Simulation summary

Task: estimate the r²SCAN result for Mn4FeNi3Ge4 (Imm2) (remark: doubtful).
Answer: MnFeGe–MnNiGe mixing energy (P63/mmc endmembers as reference) -3.054 meV/atom